WTi3O8 (Immm), (001) biaxial strain, ε = -1.2% / MACE-MPA-0 (machine-learned potential) / elastic strain energy: 4.579 meV/atom / average in-plane stress (tensile positive): -5.648 GPa
GaAl3P4 (Pmm2), (100) biaxial strain, ε_∥ = +1.5%, ε_⊥ = 0 / DFT (PBEsol) / elastic strain energy: 5.593 meV/atom / average in-plane stress (tensile positive): 2.938 GPa
Tl3AsS3 (R3m), (0001) biaxial strain, ε = -1.6% / DFT-LDA / elastic strain energy: 1.963 meV/atom / average in-plane stress (tensile positive): -0.807 GPa
B11 TiAu (P4/nmm), (001) biaxial strain, ε = -2% / PET-OMat-S (machine-learned potential) / elastic strain energy: 7.479 meV/atom / average in-plane stress (tensile positive): -3.449 GPa
Ba3SrNb2O9 (P-3m1), +1.2% strain applied along the [11-20] axis / DFT (PBEsol) / elastic strain energy: 0.956 meV/atom / uniaxial tensile stress (negative in compression): 1.767 GPa
AuIn2 (Pnma), -3% biaxial strain in the (001) plane, other dimensions held / PET-MAD-S 1.6 (machine-learned potential) / elastic strain energy: 15.64 meV/atom / average in-plane stress (tensile positive): -4.051 GPa
Ag12CuAu (Cmmm), +1% strain along the [100] axis, no transverse cell relaxation / SevenNet-l3i5 (machine-learned potential) / elastic strain energy: 0.641 meV/atom / uniaxial tensile stress (negative in compression): 1.153 GPa
LuBiC3N6 (R3), (0001) biaxial strain, ε = +2% / PET-OMat-S (machine-learned potential) / elastic strain energy: 3.182 meV/atom / average in-plane stress (tensile positive): 1.503 GPa
Cd5SSeTe3 (Cm), (001) biaxial strain, ε_∥ = +4.5%, ε_⊥ = 0 / Stillinger-Weber (force field) / elastic strain energy: 39.76 meV/atom / average in-plane stress (tensile positive): 4.262 GPa
CdZnSnO4 (Pmma), -2% strain applied along the [001] axis / DFT (PBEsol) / elastic strain energy: 1.931 meV/atom / uniaxial tensile stress (negative in compression): -2.234 GPa
MnGaGe (P4/nmm), (001) biaxial strain, ε_∥ = +3.6%, ε_⊥ = 0 / rSCAN (remark: doubtful) / elastic strain energy: 2.467 meV/atom / average in-plane stress (tensile positive): 1.911 GPa
Ge2SeTe (P21/m), +3.38% shear strain between [100] and [010] / rev-vdW-DF2 / elastic strain energy: 4.808 meV/atom / shear stress τ: 1.773 GPa